Computed values

| Compound | Space group | Theory | ΔH_f [eV atom⁻¹] |
|---|---|---|---|
| In₂SeS | P6̄m2 | PBE+D3(BJ) | -0.54 |